First-principles data

ordered Cd0.25Mg0.125Zn0.625Te [Cm] | PET-OMat-S (machine-learned potential) | volume: 31.7 Å³/atom